Computed values

Formula & Space group & Case & Theory & Remark & Result \\
\hline
interstitial H near the interface of orthorhombic Hf0.5Zr0.5O2(100) on amorphous SiO2 & - & 1.8 Å into the amorphous SiO2 from interface 1, bonded to 1 O at charge +1, bonded to 1 Si at charge -1, Fermi level at the VBM of orthorhombic Hf0.5Zr0.5O2, against H2 molecules & HSE06 & one site in one model; the H stays a proton, with its electrons on the stack's own atoms; not checked against measurements & E$_{form}$(q = 0) 1.67 eV \\
cubic rhodium metal & Fm$\bar{3}$m & under (110)[1$\bar{1}$0] shear, all other stress components relaxed & PBEsol & - & shear component of the Cauchy stress at an imposed shear strain of 1.4% 1.87 GPa; shear component of the Cauchy stress at an imposed shear strain of 3.5% 4.64 GPa; shear component of the Cauchy stress at an imposed shear strain of 7% 9.03 GPa; shear component of the Cauchy stress at an imposed shear strain of 10.5% 13.0 GPa; shear component of the Cauchy stress at an imposed shear strain of 14% 16.4 GPa \\
bare ($\bar{1}$11) surface of monoclinic ZrO$_2$ & - & C atom (bonded to 2 H, C and Zn, and to Zr of the surface) of intact adsorbed ZnEt2, surface coverage 0.75 nm⁻² & PBEsol ΔSCF on r2SCAN+rVV10 geometries & not checked against measurements & C 1s CLS relative to C bonded to 2 H, C and Zn in gas-phase DEZ -0.94 eV \\
rutile stannic oxide & - & Sn-site Mn, net spin moment: 3 μB for charge 0, 4 μB for charge -1 & r2SCAN & one charge would lose its carrier to a band; such values missed their lab check & Franck–Condon relaxation energy in charge state 0 after a vertical transition from charge state -1 0.97 eV; HR factor, q = 0, starting at the q = -1 geometry 18; ħω_eff, charge state q = 0, along the 0/-1 configuration coordinate 49 meV; ħω_eff, charge state q = -1, along the 0/-1 configuration coordinate 45 meV; 0 K emission peak width (FWHM) for capture of a VBM hole by the -1 charge state 0.53 eV \\